DFT results

compound; space group; system; functional; remark; surface energy γ [J m-2]
strontium aluminum silicide (SrAl₂Si₂); P-3m1; (10-11)-oriented surface, 6.5 Å thick film; PBE+D3; doubtful: it includes the strain energy of another functional's geometry; 1.1